Formula  Symmetry  Theory  Remark  Energy of mixing from Ga4AlAs4Sb and Ga4AlP4Sb in the Cm structure [meV/atom]
ordered Ga0.8Al0.2As0.4P0.4Sb0.2  No. 8  RPBE  doubtful: it includes the strain energy of another functional's geometry  2.483